DFT results

Crystal, Symmetry, Theory, Remark, Energy of mixing from SnS and SnSe in the Cmc21 structure [meV/atom]
ordered SnSe0.25S0.75, "P1, triclinic", HSE06, doubtful: it includes the strain energy of another functional's geometry, 4.070